First-principles data

4H-carborundum [No. 186], complex formed by a boron-on-silicon substitution and a vacancy on the carbon sublattice, 4H phase, +1 charge state, C_3v configuration by HSE06 at r²SCAN's lattice -> average distance between the defect B atom and 3 neighboring C atoms 1.637 Å